At the PET-OMAD-S (machine-learned potential) level, Ge$_3$N$_4$ (space group P31c) (uniaxially strained by -0.75% along [1$\bar{1}$00]) shows an average volume per atom of 12.4 Å³/atom. According to DFT-PBE, PdSn4 (space group Ccce) (-2.25% biaxial strain in the (100) plane, other dimensions held) has an avg. NN distance r$_{NN}$ of 2.787 Å, a smallest first-neighbour distance of palladium of 2.787 Å and a longest Pd bond length in the first coordination shell of 2.823 Å.